DFT results

Im-3 IrP3(110) on I-42d CuInS2(110) / r²SCAN+rVV10 with HSE06 band edges / E_v(IrP3) - E_v(CuInS2): 1.17 eV / E_c(IrP3) - E_c(CuInS2): 0.679 eV
monoclinic Nb2O5(001) covered by cubic ThN(111) / r²SCAN+rVV10 (remark: this method failed a lab check: work of separation) / work of separation W_sep: 2.93 J m⁻²
F-43m ZnSe(110) on Fm-3m K2O(111) / r²SCAN+rVV10 with HSE06 band edges / E_v(ZnSe) - E_v(K2O): -2.08 eV / E_c(ZnSe) - E_c(K2O): -2.95 eV
Fm-3m ScAs(100) on Fm-3m BaO(100) / r²SCAN+rVV10 / shortest film–substrate distance: 2.13 Å / interface dipole (ID): 3.48 eV